Computed values

At the a mean-field microkinetic model on RPBE//rev-vdW-DF2 (worse than guessing on published processes) level, Rh growth on Rh(211) by thermal ALD, half-cycle A: Rh(CH2CHCH2)3, half-cycle B: NH3 (doses: 10 Pa for 2 s then 100 Pa for 10 s, with 5 s purges) (remark: this model missed its lab check; every site acts as a step edge in the model; the precursor already loosens a ligand as it lands; the model has no sink for the precursor's carbon, so any that stays limits growth; no growth of Rh, with solid C favoured; that may be false, as this functional puts deposition too far uphill; not yet steady) shows a net Rh atom uptake per ALD cycle at 100 °C of 0.0066 atoms/nm².